DFT results

AlIrTaLi [F-43m], under biaxial strain of +1.5% in the (001) plane by PBEsol => strain energy Es 5.268 meV atom⁻¹, direction-averaged in-plane stress σip (positive for tension) 4.019 GPa
Cd5OTe4 [I-4m2] by PBEsol => C13 40.42 GPa, C33 52.55 GPa, C44 10.06 GPa, isotropic Poisson ratio (VRH) 0.390, longitudinal wave velocity of the polycrystalline aggregate 3.210 km/s, speed of sound (shear waves, polycrystal) 1.362 km/s